Computed values

rev-vdW-DF2 on r2SCAN+rVV10 geometries run on hydrogenated amorphous silicon carbide (SiC:H) with 42% H (modelled as Si40C44H60), reaction Si-CH3 + HBr → Si-Br + CH4 of one molecule with one Si-CH3 bond, mean over 3 typical bonds (remark: barely checked against measurements; the glass is a bond-switching model; probably about 0.2 eV too low, to judge by coupled cluster on molecules) finished: TS energy (relative to the isolated molecule and bare glass) = 1.48 eV, barrier to reaction from the molecule's energetically most favourable state beside the bond = 1.34 eV